r2SCAN run on orthorhombic Ga1 Mg1 Sc1 (space group No. 62), (010) surface, film thickness 8.7 Å finished: density of states within about 0.2 eV of the Fermi energy = 0.613 states/eV per atom
r2SCAN run on monoclinic Ag3 Au1 (space group No. 12) finished: density of states within about 0.2 eV of the Fermi energy = 0.236 states/eV per atom, avg. Fermi velocity vF = 12.97 10⁵ m/s
LDA run on monoclinic Ba3 Ga4 Si2 (space group No. 12), (110) surface, film thickness 16.2 Å finished: density of states within about 0.2 eV of the Fermi energy = 0.522 states/eV per atom
SCAN+rVV10 run on tetragonal Cu1 Pt2 (space group No. 139), (001) surface, film thickness 11.2 Å finished: density of states within about 0.2 eV of the Fermi energy = 1.407 states/eV per atom
HSE12s run on cubic In1 Ni1 Ru1 Zr1 (space group No. 216), (110) surface, film thickness 6.7 Å finished: density of states within about 0.2 eV of the Fermi energy = 0.622 states/eV per atom
vdW-DF2 run on rhombohedral Se6 Ta1 Zr2 (space group No. 148), 2D form, 1-layer slab (remark: doubtful: the average over energy may be far from the value at the Fermi level itself, and can even change the other way) finished: density of states within about 0.2 eV of the Fermi energy = 0.569 states/eV per atom
HSE06 run on cubic Ge1 Nb1 (space group No. 198), (001) surface, film thickness 15.3 Å finished: density of states within about 0.2 eV of the Fermi energy = 0.337 states/eV per atom
rVV10 run on monoclinic Ni1 S6 Ta2 (space group No. 12) finished: density of states within about 0.2 eV of the Fermi energy = 0.158 states/eV per atom, shear modulus (VRH average) = 24.16 GPa, Young's modulus E in the Hill approximation = 62.05 GPa, Hill-averaged Poisson ratio = 0.284
r2SCAN run on monoclinic Pt1 Ta5 (space group No. 12), (100) surface, film thickness 19.3 Å finished: density of states within about 0.2 eV of the Fermi energy = 0.819 states/eV per atom
BEEF-vdW run on tetragonal Co1 P2 U1 (space group No. 129), (100) surface, film thickness 3.7 Å finished: density of states within about 0.2 eV of the Fermi energy = 1.454 states/eV per atom, DOS spin polarization near EF = 64.75 %, maximum spin magnetic moment on a single atom = 2.163 Bohr magnetons
PBEsol run on La1 Ru1 Zn1, (10-10)-cut slab, ca. 12 Å thick, in the ordered crystal's own setting finished: density of states within about 0.2 eV of the Fermi energy = 0.574 states/eV per atom
HSEsol run on rhombohedral Au2 Mg4 Ni1 (space group No. 166) finished: density of states within about 0.2 eV of the Fermi energy = 0.301 states/eV per atom
HISS run on trigonal Al2 Ga1 N2 P1 (space group No. 156) finished: density of states within about 0.2 eV of the Fermi energy = 0.023 states/eV per atom
r2SCAN run on SrRuZnP (space group P4/nmm), (100) surface, 11.8 Å film finished: density of states within about 0.2 eV of the Fermi energy = 0.414 states/eV per atom
r2SCAN run on orthorhombic ordered Ga0.5Al0.5As (space group No. 44), (100) surface, film thickness 5.6 Å finished: density of states within about 0.2 eV of the Fermi energy = 0.380 states/eV per atom
PBEsol run on rhombohedral Ag1 Ga1 Zn2 (space group No. 160), (11-20) surface, film thickness 4.4 Å finished: density of states within about 0.2 eV of the Fermi energy = 0.380 states/eV per atom